MgZn2Se3 (Pmm2)
functional: DFT-PBE
remark: without LO-TO splitting
highest phonon wavenumber at q = 0 (without LO–TO splitting): 296 cm^-1

chalcopyrite magnesium silicon phosphide (No. 122), +3% biaxial strain parallel to (001), zero out-of-plane strain
functional: DFT-PBE
remark: without LO-TO splitting
highest phonon wavenumber at q = 0 (without LO–TO splitting): 434 cm^-1

stannite Ag2ZnSnTe4
functional: MACE-MPA-0 (machine-learned potential)
remark: without LO-TO splitting
highest phonon wavenumber at q = 0 (without LO–TO splitting): 163 cm^-1

tetragonal silver copper aluminum sulfide AgCuAl2S4 (No. 82)
functional: DFT-PBEsol
remark: without LO-TO splitting
highest phonon wavenumber at q = 0 (without LO–TO splitting): 446 cm^-1